Compound, Space group, System, Theory, Remark, Result
"hydroxylated α-cristobalite SiO2(101) (single silanols, 4.9 OH/nm²)", -, "O atom (in C4H12NO3Si; bonded to 2 O; accepting an H bond from O) of the adsorbed product of the step O-SiH2(NHtBu)* + O3 → O-SiH(NHtBu)(OOOH)* (earlier: SiH2(NHtBu)2 binds at O-H and loses NHtBu as tBuNH2), surface concentration Γ = 0.61 nm⁻²", PBEsol ΔSCF on r2SCAN+rVV10 geometries, "not checked against measurements; the product may have lower forms; less sure, as electrons probably drifted into a level that the hole pulls down", ΔBE(O 1s) relative to the O atom bonded to 2 O atoms in O3(g) -6.17 eV
MoO2I2 adsorbed on Mo(321) precovered with 5.4 I per nm², -, 1.11 nm² cell, optB88-vdW//rev-vdW-DF2, "the same calculation in rev-vdW-DF2 missed its lab check on clean surfaces; the layer rearranges into a higher form than its reference, and a lower one may exist; it may split as it lands", coverage-induced change in adsorption energy from the clean surface (positive if weaker) 3.10 eV
In_S in free-standing monolayer 1T-SnS2, -, -, HSE, a further charge may be stable, stable charge state at midgap Fermi level 1 e; q_max (stable charge states) 1 e; q_min (stable charge states) -1 e
GaSb (F-43m) with Ca on 3.12% of the Ga sites (5.5×10²⁰ cm⁻³), -, "periodic array of neutral dopants, at the undoped r2SCAN+rVV10 lattice, site symmetry 3m, no spin-orbit coupling", LAK on r2SCAN geometries, "the same calculation in HSE06 missed its lab check; another form is close in energy, and other methods may prefer it", calculated doped-minus-undoped band gap difference using the host-like band edges -0.059 eV
"surface reaction SiCl3OCH(CH3)2* → CH3CH(CH3)O* + SiCl3* on C54 TiSi2(131) (Si/Ti termination, a < b < c setting)", -, -, RPBE//rev-vdW-DF2, "the path may rise further; a lower path, on which other bonds change too, may exist; only an estimate, as no saddle converged; further bonds break past the saddle; the reactant is unbound in this method, so this means little", reaction barrier measured from the adsorbed reactant 0.92 eV
tantalum diboride, "P6/mmm, #191", Li_Ta, RPBE on r2SCAN geometries, not checked against measurements, solution energy of Li relative to bulk Li and bulk Ta -0.63 eV
Mg on S's site in free-standing monolayer 2H-MoS2, -, -, rev-vdW-DF2, such values missed their lab check, trap level Et − Ev (2+/+) -0.53 eV; trap depth Ec − Et (2+/+) 2.26 eV; position of the +2/+1 defect transition level relative to E_vac -6.69 eV; trap level Et − Ev (+/0) 0.46 eV; trap depth Ec − Et (+/0) 1.26 eV; position of the +1/0 defect transition level relative to E_vac -5.70 eV
"amorphous multicomponent oxide with In, Ga and Zn cations in a mole ratio of 1:1:2", -, "O atom (bonded to 2 In and 1 Zn; 3.91 Å from the defect) at interstitial H (charge +1; as a hydroxyl; nearest metals Zn at 2.4 Å, In at 2.6 Å, In at 2.7 Å, Zn at 2.9 Å and Zn at 3.0 Å)", LAK on r2SCAN geometries, such values missed their lab check; a learned potential made the glass, ¹⁷O C_Q 3.26 MHz
the reactant complex of the gas-phase abstraction MoCl4 + SiCl3 → MoCl3 + SiCl4, -, quartet, PBE0-D3(BJ)//ωB97X-D3(BJ), not checked against measurements, ΔH(298 K) relative to separated reactants -49.8 kJ mol⁻¹
pristine MgO (100) facet, -, "C atom (in a molecule with no bond to the surface; bonded to 3 C and Ru; one of 2 alike) of intact adsorbed Ru(EtCp)2, surface concentration Γ = 0.71 nm⁻²", PBEsol ΔSCF on r2SCAN+rVV10 geometries, not checked against measurements, core-level C 1s binding-energy shift (relative to C bonded to 3 C and Ru in gaseous Ru(EtCp)2) -0.70 eV
second transition state in the aqueous cleavage of the Si-O bond of SiH2(SiH3)-OH (a cluster model of silicon) by acid hydrolysis with H3O⁺, -, "3 further explicit waters, etchant at 1 mol/L, associative path; at this point: Si-O breaks and H transfer", B3LYP-D4/C-PCM, -, silicon–oxygen separation along the bond to the leaving group 2.567 angstrom; magnitude of the imaginary vibrational frequency 381 cm⁻¹
amorphous In-Ga oxide (In:Ga = 1:5), -, "Ga atom (bonded to 5 O; 3.71 Å from the defect) at an O vacancy holding one H (charge -1; as H on metal; the missing O was bonded to 3 Ga; nearest metals Ga at 2.0 Å, Ga at 2.2 Å, Ga at 2.2 Å, Ga at 3.4 Å and In at 3.5 Å)", r²SCAN, "such values missed their lab check; a learned potential made the glass; it may ionize in a larger cell; metals trap two of the electrons, and in HSE06 such forms are almost never as stable as charge +1", C_Q (e²qQ/h) of ⁷¹Ga 11.2 MHz; EFG asymmetry parameter η 0.80
the reaction SiFN(CH3)2* → SiN(CH3)2* + F* on Si-terminated Mo5Si3(110), -, -, r2SCAN+rVV10//rev-vdW-DF2, not checked against measurements, "reaction energy E_rxn, non-interacting separate adsorbates 0.21 eV"
regular Si-Si bond plus added fluorine in the near-interface region of SiO2-covered Si(001) (model 2), -, "located in Si, interface 1 at a distance of 1.9 Å", r²SCAN, one site in one model; a metastable level in HSE06; the passivant doesn't stay bonded at the defect; the defect moves or rebonds away from this site; its rebonding leaves an atom further out short of a bond; the same calculation in HSE06 missed its lab check, "E(0/-1) − EV, with EV of Si 0.60 eV"
SiH(SiH3)(OH)-SiH3 silicon model cluster with its Si-Si bond oxidized by CH3C(O)OOH + HF in aqueous solution, -, "+3 explicit H2O, [preassociated etchant] = 1 M, stepwise oxidation", ωB97M-V/C-PCM//B3LYP-D4, this method missed its lab check, Δ‡G at 25 °C (greatest increase from the reactants or any preceding local minimum) 85.9 kJ mol⁻¹; log10(k_Eyring/s⁻¹) per bond at 25 °C with 1 mol/L pre-associated etchant -2.3
LaF3(0001), -, "ligand transfer F* + SiF2Cl2 → Cl* + SiF3Cl, which hands Cl to a top La atom (originally bonded to 9 F), 1.33 nm² cell", ωB97M-V//r2SCAN+rVV10, not checked against measurements, energy of the most strongly bound state found relative to the separated reactants -1.62 eV